Simulation summary

HSE run on alpha-quartz SiO2 in P3221, Al on Si's site next to As on Si's site, charge +1, spin 1/2, about C1 symmetry, nucleus: O with 1 Si at 1.68 Å and 1 Al at 1.81 Å, with the most spin (remark: HSE06, which gave the structure, may spread the hole too far) finished: net p spin on the atom (in its PAW sphere) = 0.568 electrons